{"formula": "a Si dangling bond (backed by two Si and one O) near the interface of HfSiO4 on Si(001)", "case": "0.7 Å into the Si from interface 1, the upper (001) face of Si against HfSiO4, total charge +1, reaction: Si-H + H in a bond of the channel → bare Si + H2", "xc": "r²SCAN + transition-state theory with a kT/h prefactor", "remark": "one path at one site in one model; the reactants have a lower arrangement; the same calculation in HSE06 missed its lab check", "log10 of the zero-point-corrected forward rate per second (at 125 °C)": 2.4, "log10 of the zero-point-corrected forward rate per second (at 400 °C)": 6.9}
{"formula": "4H-SiC", "sg": "P63mc", "case": "N on C's site next to a vacancy of C, on the hexagonal site of C and the quasi-cubic site of C, net spin 1 μB at charge +2 and 0 μB at charge +1", "xc": "HISS", "remark": "the pair isn't bound at some charges", "mass-weighted displacement ΔQ between the charge states (+2/+1) [amu^½ Å]": 2.92, "largest displacement of an atom between the charge states (+2/+1) [Å]": 0.27}
{"formula": "amorphous In-Ga-Zn-O (In:Ga:Zn = 4:1:1)", "case": "Ga atom (bonded to 5 O; 3.24 Å from the defect) at an O vacancy (charge 0; the missing O was bonded to 3 In and 1 Zn; nearest metals In at 1.9 Å, In at 2.2 Å, Zn at 2.5 Å, In at 2.6 Å and Ga at 3.2 Å)", "xc": "LAK on r²SCAN geometries", "remark": "such values missed their lab check; a learned potential made the glass", "quadrupole coupling C_Q of ⁷¹Ga [MHz]": -17.2}
{"formula": "hydroxylated α-cristobalite SiO2(101) (single silanols, 4.9 OH/nm²)", "case": "band of the Si-O stretch of O bonded to Hf and Si (mixed with the Hf-O stretch of O bonded to Hf and Si; one mode per cell) at the reacting site before the step O-HfCl3* + H2Se → O-HfCl2(SeH)* + HCl (earlier: HfCl4 binds at O-H and loses Cl as HCl), cell covering 1.6 square nanometres", "xc": "HSE06-D3(BJ)", "mean length of the stretching bonds [Å]": 1.617}